Computed values

We ran GGA-PBEsol on diffusion of tungsten-site silver via tungsten vacancies in W (space group Im-3m) (path: the lowest for long-range travel) (remark: this method missed its lab check) and found that its diffusion barrier at -1.5% volume change under isotropic (hydrostatic) strain is 1.787 eV, its diffusion barrier at +1.5% volume change under isotropic (hydrostatic) strain is 1.738 eV, its lowest migration barrier over all orientations under -2% biaxial strain in the (110) plane is 1.679 eV, its migration energy at -1% strain under uniaxial stress along [100], most favorable orientation is 1.763 eV and its migration energy at +1% strain under uniaxial stress along [100], most favorable orientation is 1.749 eV.
We ran r²SCAN+rVV10 on the reaction [C6H5N]H* + SiH(NMe2)3 → [C6H5N]SiH(NMe2)2* + HNMe2 (SiH(NMe2)3 = tris(dimethylamino)silane) at a full inhibitor layer of aniline (bound by aniline → C6H6N* + ½ H2; 1.9 per nm²) on bare Ru(0001) (1.57 nm² cell) and found that its net Bader charge of the reacting H atom at the TS is 0.48 e and its net Bader charge of the reacting Si atom at the TS is 3.08 e.
When the reaction Sb(CH3)3(g) → Sb(CH3)2* + CH3* (dissociative adsorption; Sb(CH3)2 goes to the In atom and CH3 to the P atom) at the two atoms of one dimer (bare In and bare P) on InP (001) (clean, 2x4 mixed-dimer reconstruction) (2.77 nm² surface cell) is calculated with transition-state theory on HSE06-D3(BJ)//r²SCAN+rVV10 (remark: r2SCAN+rVV10 missed its lab check on barriers), the log10 of the number of barrier crossings per second per free site from the gas at 1 Torr, 400 °C is -11.0, the log10 of the number of barrier crossings per second per free site from the gas at 1 Torr, 550 °C is -8.6, the log10 of the number of barrier crossings per second per free site from the gas at 1 Torr, 700 °C is -7.0, the log10 of the rate constant in s⁻¹ from the adsorbed state at 400 °C is -6.4, the log10 of the rate constant in s⁻¹ from the adsorbed state at 550 °C is -2.9 and the log10 of the rate constant in s⁻¹ from the adsorbed state at 700 °C is -0.4.
When the gas-phase dissociative electron attachment e⁻ + ZrCl2(OMe)2 → ZrCl(OMe)2 + Cl⁻ is calculated with B2GP-PLYP-D3(BJ)//ωB97X-D3(BJ) (remark: not checked against measurements), the thermodynamic energy threshold E<sub>thr</sub> at 0 K is 1.62 eV.